First-principles data

cubic Ru1 Si1 (No. 221), interstitial S (Sᵢ) diffusion by RPBE + harmonic transition-state theory on rescaled r²SCAN geometries and vibrations (remark: not checked against measurements; the small cell strains the interstitial, raising its energy; the small cell strains the saddle, raising its energy; most of the impurity would be trapped at vacancies, so a measured diffusivity would be lower) → base-10 logarithm of the diffusivity D (m²/s) at 100 °C -20.2, base-10 logarithm of the diffusivity D (m²/s) at 400 °C -14.3, base-10 logarithm of the diffusivity D (m²/s) at 800 °C -11.6, diffusion E_a (local Arrhenius slope, 400 °C) 0.98 eV, common logarithm of the diffusion frequency factor D₀ in m²/s at 400 °C -7.0
TiSi (Pnma), F migration by the interstitial mechanism, in the fastest direction, along [010] by PBEsol + harmonic transition-state theory on rescaled r²SCAN geometries and vibrations (remark: not checked against measurements; most of the impurity would be trapped at vacancies, so a measured diffusivity would be lower) → base-10 logarithm of the diffusivity D (m²/s) at 100 °C -17.7, base-10 logarithm of the diffusivity D (m²/s) at 400 °C -12.7, base-10 logarithm of the diffusivity D (m²/s) at 800 °C -10.3, diffusion E_a (local Arrhenius slope, 400 °C) 0.84 eV, common logarithm of the diffusion frequency factor D₀ in m²/s at 400 °C -6.3
hexagonal Ti (No. 194), interstitial C (Cᵢ) diffusion, along [001], the slowest diffusion direction by PBEsol + harmonic transition-state theory on rescaled r²SCAN geometries and vibrations (remark: the same calculation in r2SCAN missed its lab check on diffusivities) → base-10 logarithm of the diffusivity D (m²/s) at 100 °C -32.1, base-10 logarithm of the diffusivity D (m²/s) at 400 °C -20.4, base-10 logarithm of the diffusivity D (m²/s) at 800 °C -15.0, diffusion E_a (local Arrhenius slope, 400 °C) 1.94 eV, common logarithm of the diffusion frequency factor D₀ in m²/s at 400 °C -5.8
additional O atom in a-Al₆₀Ti₄₀, averaged over cells, tunneling neglected by PBEsol + harmonic transition-state theory on rescaled r²SCAN geometries and vibrations (remark: not checked against measurements; for H in metallic glasses such barriers are mostly above the measured ones; a learned potential made the glass; may be off by several orders of magnitude) → decimal logarithm of diffusivity D in m²·s⁻¹ at T = 25 °C -37.2, decimal logarithm of diffusivity D in m²·s⁻¹ at T = 100 °C -31.1, decimal logarithm of diffusivity D in m²·s⁻¹ at T = 400 °C -20.2
additional F atom in a-Ta₂N, averaged over cells, tunneling neglected by RPBE + harmonic transition-state theory on rescaled r²SCAN geometries and vibrations (remark: not checked against measurements; a cell of the glass isn't fully settled; a most stable site has a host atom moved to another place, and a lower one may have been missed; for H in metallic glasses such barriers are mostly above the measured ones; a learned potential made the glass; may be off by several orders of magnitude) → decimal logarithm of diffusivity D in m²·s⁻¹ at T = 25 °C -52.7, decimal logarithm of diffusivity D in m²·s⁻¹ at T = 100 °C -43.5, decimal logarithm of diffusivity D in m²·s⁻¹ at T = 400 °C -27.1
additional Cl atom in a-Ta₃₆Si₁₄N₅₀, averaged over cells, tunneling neglected by r²SCAN + harmonic transition-state theory (remark: not checked against measurements; a most stable site has a host atom moved to another place, and a lower one may have been missed; the glass itself settled at a site, which makes this unsure; leaves out a cell with no converged saddle; for H in metallic glasses such barriers are mostly above the measured ones; a learned potential made the glass; may be off by several orders of magnitude) → decimal logarithm of diffusivity D in m²·s⁻¹ at T = 25 °C -81.0, decimal logarithm of diffusivity D in m²·s⁻¹ at T = 100 °C -66.1, decimal logarithm of diffusivity D in m²·s⁻¹ at T = 400 °C -39.8
tetragonal Al1 N2 Ti1 (No. 141), interstitial H (Hᵢ) diffusion, tunnelling ignored, direction of most rapid transport, along the (001) planes by r²SCAN+rVV10 + harmonic transition-state theory on rescaled r²SCAN geometries and vibrations (remark: not checked against measurements; most of the impurity would be trapped at vacancies, so a measured diffusivity would be lower) → base-10 logarithm of the diffusivity D (m²/s) at 100 °C -10.5, base-10 logarithm of the diffusivity D (m²/s) at 400 °C -8.8, base-10 logarithm of the diffusivity D (m²/s) at 800 °C -7.9, diffusion E_a (local Arrhenius slope, 400 °C) 0.30 eV, common logarithm of the diffusion frequency factor D₀ in m²/s at 400 °C -6.5
cubic Ta (No. 229), interstitial O (Oᵢ) diffusion by PBEsol + harmonic transition-state theory on rescaled r²SCAN geometries and vibrations (remark: the same calculation in r2SCAN missed its lab check on diffusivities) → base-10 logarithm of the diffusivity D (m²/s) at 100 °C -20.3, base-10 logarithm of the diffusivity D (m²/s) at 400 °C -14.3, base-10 logarithm of the diffusivity D (m²/s) at 800 °C -11.5, diffusion E_a (local Arrhenius slope, 400 °C) 1.00 eV, common logarithm of the diffusion frequency factor D₀ in m²/s at 400 °C -6.8
tetragonal Ir1 O2 (No. 136), interstitial H (Hᵢ) diffusion, over-barrier hopping only, along [001], where diffusion is fastest by PBEsol + harmonic transition-state theory on rescaled r²SCAN geometries and vibrations (remark: not checked against measurements) → base-10 logarithm of the diffusivity D (m²/s) at 100 °C -15.2, base-10 logarithm of the diffusivity D (m²/s) at 400 °C -11.1, base-10 logarithm of the diffusivity D (m²/s) at 800 °C -9.1, diffusion E_a (local Arrhenius slope, 400 °C) 0.70 eV, common logarithm of the diffusion frequency factor D₀ in m²/s at 400 °C -5.9
cubic Al1 Ru1 (No. 221), interstitial N (Nᵢ) diffusion by RPBE + harmonic transition-state theory on rescaled r²SCAN geometries and vibrations (remark: not checked against measurements) → base-10 logarithm of the diffusivity D (m²/s) at 100 °C -29.2, base-10 logarithm of the diffusivity D (m²/s) at 400 °C -19.0, base-10 logarithm of the diffusivity D (m²/s) at 800 °C -14.3, diffusion E_a (local Arrhenius slope, 400 °C) 1.70 eV, common logarithm of the diffusion frequency factor D₀ in m²/s at 400 °C -6.3
cubic Ni3 Si1 (No. 221), interstitial C (Cᵢ) diffusion by r²SCAN + harmonic transition-state theory (remark: not checked against measurements) → base-10 logarithm of the diffusivity D (m²/s) at 100 °C -33.6, base-10 logarithm of the diffusivity D (m²/s) at 400 °C -20.8, base-10 logarithm of the diffusivity D (m²/s) at 800 °C -14.8, diffusion E_a (local Arrhenius slope, 400 °C) 2.13 eV, common logarithm of the diffusion frequency factor D₀ in m²/s at 400 °C -4.8
cubic Rh (No. 225), interstitial I (Iᵢ) diffusion, I kicks out Rh and takes its lattice site en route by PBEsol + harmonic transition-state theory on rescaled r²SCAN geometries and vibrations (remark: not checked against measurements; the small cell strains the interstitial, raising its energy; the small cell strains the saddle, raising its energy; one saddle of the network is mostly a move of host atoms, with an assumed prefactor; the barrier differs much at the rougher settings that chose the path; most of the impurity would be trapped at vacancies, so a measured diffusivity would be lower) → base-10 logarithm of the diffusivity D (m²/s) at 100 °C -16.7, base-10 logarithm of the diffusivity D (m²/s) at 400 °C -12.1, base-10 logarithm of the diffusivity D (m²/s) at 800 °C -10.0, diffusion E_a (local Arrhenius slope, 400 °C) 0.75 eV, common logarithm of the diffusion frequency factor D₀ in m²/s at 400 °C -6.4